crystal  symmetry  system  functional  remark  result
Sr<sub>5</sub>Bi<sub>3</sub>  P6<sub>3</sub>/mcm  -  HISS  doubtful: a missing or small moment may come from starting with too little spin, or none  D(E) averaged from about 0.4 eV below to about 0.4 eV above E<sub>F</sub> 0.232 states/eV per atom
BaCuSO  Pmmm  -  HSE12s  -  D(E) averaged from about 0.4 eV below to about 0.4 eV above E<sub>F</sub> 0.239 states/eV per atom; ΔE<sub>mix</sub> vs. P4/mmm BaCuO<sub>2</sub> and P4/mmm BaCuS<sub>2</sub> 240.4 meV per atom
Pd<sub>8</sub>In  I4/mmm  -  DFT-r2SCAN  -  D(E) averaged from about 0.4 eV below to about 0.4 eV above E<sub>F</sub> 1.056 states/eV per atom; Hill shear modulus 47.55 GPa; modulus of elasticity (Hill average) 130.8 GPa; elastic constant C<sub>11</sub> 259.2 GPa; elastic constant C<sub>12</sub> 108.4 GPa; elastic constant C<sub>13</sub> 158.5 GPa
Ti<sub>3</sub>Pd<sub>5</sub>  P4/mmm  Re atom occupying a Ti lattice site (ReTi) (next to 9 Pd and 5 Ti), 1 in every 12 substituted  DFT-PBEsol  -  D(E) averaged from about 0.4 eV below to about 0.4 eV above E<sub>F</sub> 0.771 states/eV per atom; spin polarization near the Fermi level -0.51 %; total spin moment m<sub>s</sub> of the cell 1.225 μB; maximum site-projected spin moment 0.514 μB
Ni<sub>3</sub>AgCu<sub>2</sub>Sn<sub>2</sub>  P-4m2  Au atom occupying an Ag lattice site (AuAg), 1 in every 4 substituted  DFT-r2SCAN  -  D(E) averaged from about 0.4 eV below to about 0.4 eV above E<sub>F</sub> 0.497 states/eV per atom
V3W3N4  P4mm  neutral N vacancy (site 3 of 4), 40-atom cell  rev-vdW-DF2  -  D(E) averaged from about 0.4 eV below to about 0.4 eV above E<sub>F</sub> 0.517 states/eV per atom
HfZrN2  Pmmn  W substituting for Hf, 1 in 8  DFT-HSE06  -  D(E) averaged from about 0.4 eV below to about 0.4 eV above E<sub>F</sub> 0.236 states/eV per atom
Pt3AuSb8  R-3  Sn substituting for Sb (next to 1 Au, 2 Pt and 1 Sb), 1 in 16  vdW-DF-cx  -  D(E) averaged from about 0.4 eV below to about 0.4 eV above E<sub>F</sub> 0.281 states/eV per atom
ordered In<sub>0.6</sub>Al<sub>0.4</sub>P  C2/m  Cd atom occupying an Al lattice site (CdAl), 1 in every 6 substituted  DFT-r2SCAN  -  D(E) averaged from about 0.4 eV below to about 0.4 eV above E<sub>F</sub> 0.419 states/eV per atom
Au<sub>4</sub>CuSn<sub>3</sub>  P-6m2  -  DFT-HSE06  -  D(E) averaged from about 0.4 eV below to about 0.4 eV above E<sub>F</sub> 0.342 states/eV per atom
MoSi2-type Ti<sub>2</sub>Pd  -  Pt atom occupying a Ti lattice site (PtTi), 1 in every 18 substituted  DFT-r2SCAN  -  D(E) averaged from about 0.4 eV below to about 0.4 eV above E<sub>F</sub> 0.819 states/eV per atom
CsCl-type AlRu  -  Al-site Bi, 1 in every 16 substituted  HSEsol  -  D(E) averaged from about 0.4 eV below to about 0.4 eV above E<sub>F</sub> 0.546 states/eV per atom
TaNbCo<sub>8</sub>Al<sub>2</sub>  P3m1  neutral Al vacancy (VAl) (next to 3 Al, 12 Co and 1 Nb), 36-site supercell  DFT-PBEsol  -  D(E) averaged from about 0.4 eV below to about 0.4 eV above E<sub>F</sub> 1.255 states/eV per atom; spin polarization near the Fermi level -12.47 %; total spin moment m<sub>s</sub> of the cell 10.34 μB; maximum site-projected spin moment 0.939 μB
L12 NbRu3  Pm-3m  V substituting for Nb, 1 in 8  DFT-HSE06  -  D(E) averaged from about 0.4 eV below to about 0.4 eV above E<sub>F</sub> 0.823 states/eV per atom
SrCa<sub>2</sub>Pd<sub>2</sub>  P4/mbm  -  DFT-HSE06  -  D(E) averaged from about 0.4 eV below to about 0.4 eV above E<sub>F</sub> 0.378 states/eV per atom
CsCl-type IrAl  -  Pb atom occupying an Ir lattice site (PbIr), 1 in every 16 substituted  DFT-HSE06  -  D(E) averaged from about 0.4 eV below to about 0.4 eV above E<sub>F</sub> 0.199 states/eV per atom
MnAl<sub>12</sub>  Im-3  Tl atom occupying an Al lattice site (TlAl), 8.33% Tl doping  MS-PBEl  -  D(E) averaged from about 0.4 eV below to about 0.4 eV above E<sub>F</sub> 0.303 states/eV per atom
ordered HfSe<sub>1.8</sub>Te<sub>0.2</sub>  P3m1  Sb atom occupying a Se lattice site (SbSe) (site 1 of 9), 1 in every 27 substituted  r2SCAN+D3(BJ)  -  D(E) averaged from about 0.4 eV below to about 0.4 eV above E<sub>F</sub> 0.174 states/eV per atom
Zr<sub>4</sub>Co<sub>7</sub>Ge<sub>3</sub>Si<sub>3</sub>  R3m  neutral Zr vacancy (VZr) (13-fold site), 34-site supercell  r2SCAN+rVV10  doubtful: the average over energy may be far from the value at the Fermi level itself, and can even change the other way  D(E) averaged from about 0.4 eV below to about 0.4 eV above E<sub>F</sub> 0.471 states/eV per atom
Co<sub>2</sub>AuSi<sub>4</sub>  R-3m  Ge atom occupying a Si lattice site (GeSi) (10-fold site), 1 in every 16 substituted  DFT-r2SCAN  -  D(E) averaged from about 0.4 eV below to about 0.4 eV above E<sub>F</sub> 0.380 states/eV per atom
TiNb<sub>2</sub>Mo  Fm-3m  Sn atom occupying a Nb lattice site (SnNb), 1 in every 32 substituted  HISS  -  D(E) averaged from about 0.4 eV below to about 0.4 eV above E<sub>F</sub> 1.075 states/eV per atom
Sc<sub>2</sub>Ir<sub>2</sub>O<sub>7</sub>  Fd-3m  -  r2SCAN+rVV10  -  D(E) averaged from about 0.4 eV below to about 0.4 eV above E<sub>F</sub> 0.475 states/eV per atom
La3Ir7Rh2  R-3m  -  DFT-HSE06  -  D(E) averaged from about 0.4 eV below to about 0.4 eV above E<sub>F</sub> 0.623 states/eV per atom
MnCuGa  P6<sub>3</sub>/mmc  Fe atom occupying a Cu lattice site (FeCu), 1 in every 12 substituted  BEEF-vdW  -  D(E) averaged from about 0.4 eV below to about 0.4 eV above E<sub>F</sub> 0.584 states/eV per atom; spin polarization near the Fermi level -31.76 %; maximum site-projected spin moment 2.981 μB